Simulation summary

Q: What does r²SCAN+U give for α-Sr2VO4 (#139)?
A: The theoretical density is 5.14 g/cm^3 and the E_hull (compound itself excluded from the hull) is -20 meV per atom.